Crystal & Symmetry & System & Theory & Remark & Result \\
\hline
amorphous InGaZnO$_4$ cooled from the melt at 3 K/ps & - & O atom (neighbours In at 2.02 Å (which has 5 O), In at 2.05 Å (5 O), In at 2.17 Å (5 O); 2.24 Å from the defect) at an O vacancy (charge +2; the missing O was bonded to 3 In; nearest metals In at 2.3 Å, In at 2.6 Å, In at 2.7 Å, Ga at 2.8 Å and Ga at 3.1 Å) & HSE06 on r2SCAN geometries & such values missed their lab check; a learned potential made the glass & quadrupole coupling C_Q of ¹⁷O 6.05 MHz; field-gradient asymmetry η 0.38 \\
gaseous LiF & - & name: lithium fluoride & ωB97X-D3(BJ) & - & Hirshfeld charge on the Li atom 0.62 e; Hirshfeld charge on the F atom -0.62 e \\
ZrO$_2$ (polar orthorhombic Pca2₁) doped with Mg on 9.38% of the cation sublattice and charge-balanced by vacancies on 4.69% of O sites & - & zero external stress, one Zr$_{29}$Mg$_3$O$_{61}$ SQS supercell, one domain, index 1 for the long axis and 3 for the polar axis, pointing along P relative to fluorite & r2SCAN+rVV10 & not checked against measurements; a more distorted form of the stress-free polar phase is lower; functionals disagree widely & piezoelectric constant d33 -0.6 pm/V; piezoelectric constant d33,f of a clamped film (along c) -0.97 pm/V \\
amorphous SiBCN containing 8 atomic percent hydrogen (modeled as Si$_{28}$B$_{24}$N$_{54}$C$_8$H$_{10}$) & - & one NH3 molecule, lowest-energy site in one cell, centered 1.95 Å from the nearest atom of the pristine glass, shortest contact N–B 1.61 Å & rev-vdW-DF2 on r2SCAN+rVV10 geometries & not checked against measurements; the glass is a bond-switching model; for the intact gas, which may also react with the glass & solution energy (from the free gas, negative if bound) -0.94 eV \\
wurtzite Al$_{0.67}$Sc$_{0.33}$N with 4.17% Zn and 4.17% Hf on the cation sublattice & - & zero stress, single Al$_{28}$Sc$_{16}$Hf$_2$Zn$_2$N$_{48}$ SQS, monodomain state & HSE & not checked against measurements & piezoelectric constant e33 2.70 C/m²; piezoelectric constant e31 -0.71 C/m²; piezoelectric constant e15 -0.23 C/m²; piezoelectric constant e31,f of a clamped film -2.62 C/m² \\
the gas-phase reaction Si(NHiPr)(NMe2)3 → Si(NH2)(NMe2)3 + propene & - & - & transition-state theory on CCSD(T)//PBE0-D3(BJ) & not checked against measurements & log10 of the high-pressure rate constant in s⁻¹ (200 °C) -19.3; log10 of the high-pressure rate constant in s⁻¹ (300 °C) -13.6; log10 of the high-pressure rate constant in s⁻¹ (400 °C) -9.6 \\
ZrO$_2$ (polar orthorhombic Pca2₁) doped with In on 6.25% of the cation sublattice and charge-balanced by vacancies on 1.56% of O sites & - & (001) film with ε$_{xx}$ = ε$_{yy}$ = -2% in the film plane, one quasirandom Zr$_{30}$In$_2$O$_{63}$ supercell, monodomain, index 1 for the long axis, index 3 for the polarization direction relative to fluorite & r2SCAN+rVV10 & - & clamped-ion elastic constant C33 439 GPa \\
amorphous SiO2 with 4.1 OH per nm² & - & reaction benzaldehyde → C7H6O* (in which the surface's O-Si bond parts), 1.45 nm² cell & HSE06-D3(BJ)//r2SCAN+rVV10 & not checked against measurements; one patch of a glass that a learned potential made; the slab has a lower form & reaction energy (from the separated reactants to the adsorbed products) -1.48 eV \\
gaseous Ba(thd)2 & - & thd: 2,2,6,6-tetramethyl-3,5-heptanedionato & PBE0-D3(BJ) & - & Ba-O distance (centre to ligand) 2.527 Å; intrinsic atomic orbital charge on the central Ba 1.89 e; Bader charge on the central Ba 1.71 e \\
monoclinic zirconia & P2$_1$/c & pair made of a hydrogen interstitial defect and an oxygen interstitial (H$_\text{i}$–O$_\text{i}$), charge 0, spin 1/2, about C1 symmetry, nucleus: O with 1 H at 0.97 Å and 3 Zr at 2.28 to 2.40 Å, part of the defect, 2.04 Å from the atom with the most spin & r2SCAN on HSE06 geometries & this charge is never the stable one; in a test radical the isotropic part was over 25% off the all-electron value & isotropic ¹⁷O hyperfine coupling a -83.2 MHz; axial ¹⁷O hyperfine coupling b (A∥ = a + 2b) -44.0 MHz \\
fluorine substituting for oxygen in amorphous indium gallium oxide with In:Ga = 1:2 & - & site: O, original bonds: O–Ga 1.81 Å, O–Ga 1.86 Å, O–In 2.06 Å & DD-PBE0 & a learned potential made the glass; not checked against measurements; one site in one model & reaction energy of filling the O vacancy (negative if favourable) (from ½F2, charge 0 when empty and +1 when filled, Fermi level at the conduction band minimum) -3.31 eV; reaction energy of filling the O vacancy (negative if favourable) (from ½F2, charge +2 when empty and +1 when filled, Fermi level at the conduction band minimum) -5.25 eV \\
single gas-phase pair of neutral Mo and Os atoms & - & lowest electronic state obtained, classical binary collision, repulsive part of the potential only, energy in the centre-of-mass frame & scalar-relativistic CCSD(T) & not checked against measurements; less sure, as one determinant describes the pair poorly & momentum-transfer cross section (at 100 eV) 4.73 Å²; momentum-transfer cross section (at 300 eV) 3.24 Å²; momentum-transfer cross section (at 1000 eV) 1.95 Å²; momentum-transfer cross section (at 3000 eV) 1.09 Å² \\
the gas-phase dissociative ionization e⁻ + Ti(OMe)4(OH2) → Ti(OMe)4⁺ + H2O + 2 e⁻ & - & - & ωB97M-V//ωB97X-D3(BJ) & not checked against measurements & thermochemical threshold energy at 0 K 9.19 eV \\
the aqueous cleavage of the Si-Cl bond of Si(OH)3-Cl by HF2⁻ & - & 3 further explicit waters, etchant at 1 mol/L, associative path & DLPNO-CCSD(T)/CBS//B3LYP-D4 plus ωB97M-V/SMD solvation & this method missed its lab check & Gibbs energy barrier at 25 °C (largest rise from the reactants or any minimum reached first) 30.2 kJ/mol; log10 of the Eyring rate per bond in s⁻¹ (25 °C, 1 mol/L of etchant) 7.5 \\
Mo adatom on pseudomorphic 2 ML Co/Cu(111) & - & - & GGA-PBEsol & the same calculation in r2SCAN+rVV10 missed its lab check on metal adatoms; the added element's arrangement is assumed & adsorption energy from the free atom (negative if bound) -5.034 eV \\
H$_2$O/Ru(10-15) adsorption system & - & - & optB88-vdW//rev-vdW-DF2 & the same calculation in rev-vdW-DF2 missed its lab check & adsorption energy (negative if bound) -0.83 eV \\